Within r2SCAN, a Σ11(113) cobalt grain boundary containing an interstitial boron impurity at site 1 is found to have a segregation energy per defect of -1.61 eV, a boundary energy of -1.97 J/m², an excess volume of 0.280 Å and a specific resistance of 0.5834 fΩ m².
Within HSE06 (VASP, unrelaxed), substitutional Al on Si site 5 (1 Ti and 4 Si neighbours) in plane 1 of the a-Ti0.50Si0.50/Si contact (wide sample 6) is found to have a segregation energy from the bulk of -1.30 eV and a shift of the electron barrier of 0.136 eV.
Within r2SCAN, Ga for Si in the film (site 5, with 6 Ti and 2 Si as neighbours) at a contact of amorphous Ti0.50Si0.50 on Si, sample 6 is found to have a volume added by the dopant of 0.879 Å³, an energy left once the dopant is taken out of 0.00053 eV and a volume change left once the dopant is taken out, in size of 0.14 Å³.
Within PET-MAD (a learned potential, unrelaxed), Sb for Si in plane 1 (site 1, with 4 Si as neighbours) at a contact of amorphous Ti0.50Si0.50 on Si, sample 25 is found to have a segregation energy from the bulk of 0.274 eV.
Within r2SCAN (PySCF), the AlH + FH2Si–PH2 insertion reaction is found to have a binding energy of the complex of 68.87 kJ/mol, an insertion barrier of -21.41 kJ/mol and a reaction energy of -150.92 kJ/mol.
Within PET-MAD (a learned potential, unrelaxed), the boron dopant replacing silicon at site 2 of plane 1, next to 2 Ti, 2 Ge and 2 Si atoms, at the interface between Si0.5Ge0.5 and amorphous Ti0.33(Si,Ge)0.67 (sample 4) is found to have a segregation energy from the bulk of -0.138 eV.
Within r2SCAN (VASP, relaxed), substitutional Ga on Si site 1 (2 Ge and 2 Si neighbors) in layer 4 of the a-Ti0.50(Si,Ge)0.50/Si0.5Ge0.5 interface (sample 1) is found to have a segregation energy from the bulk of -0.146 eV, a shift of the electron barrier of 0.809 eV and a volume added by the dopant of 1.81 Å³.
Within PET-MAD (a learned potential), S hopping along O-Si⁴⁺-CH2(for O) in amorphous SiO2, model E (around 31: Si-O-Si 120° and 120°) at -7.0% strain is found to have a formation energy relative to the atom in crystalline Si of 1.01 eV and a migration barrier of 2.21 eV.
Within r2SCAN (our DFT code, on a learned potential's structure), a (10-11) grain boundary in Ru with S for its tight atom, in a 2-fold cell is found to have a specific resistance of 0.6509 fΩ m².
Within PET-MAD (a learned potential), a Σ9(221) grain boundary in Mo with its tight atom taken out is found to have a segregation energy per defect of -2.66 eV, a boundary energy of 2.01 J/m² and an excess volume of 0.196 Å.
Within r2SCAN (our DFT code), a Σ = 19 (331) cobalt grain boundary with a substitutional fluorine solute on the expanded site is found to have a specific resistance of 1.542 fΩ m².
O/Al(1 ML)/Ru(0001) was studied in HSE06 (our DFT code), where its O adsorption energy at 1/4 ML equals -4.38 eV, its O adsorption energy from 1/4 to 1/2 ML equals -4.37 eV, its O adsorption energy from 1/2 to 1 ML equals -4.76 eV and its change in work function at 1/4 ML equals 0.48 eV.
sulfur in place of silicon on the film side of the interface between amorphous Ti0.62(Si,Ge)0.38 and the underlying Si0.5Ge0.5 (site 8, surrounded by 9 Ti and 2 Si, sample 4) was studied in PET-MAD (a learned potential, unrelaxed), where its segregation energy from the bulk equals -1.36 eV.
the C-doped Mo Σ9(114) GB (C at interstitial sites 1 and 3, loose host site vacant, 2× cell) was studied in r2SCAN (CP2K, on a learned potential's structure), where its specific resistance equals 1.149 fΩ m².
Within BEEF-vdW (Quantum ESPRESSO, free layers: 2, layers: 4, spin orbit: False), O* on Ta(110) is found to have a O adsorption energy at 1/4 ML of -4.86 eV and a change in work function at 1/4 ML of -0.23 eV.
Within r2SCAN, the P-doped a-Ti0.50(Si,Ge)0.50/Si0.5Ge0.5 contact (sample 4, dopant on Ge site 4 in plane 3, with 3 Ge and 1 Si neighbors) is found to have a volume added by the dopant of -0.877 Å³, an energy left once the dopant is taken out of 9e-05 eV and a volume change left once the dopant is taken out, in size of 0.59 Å³.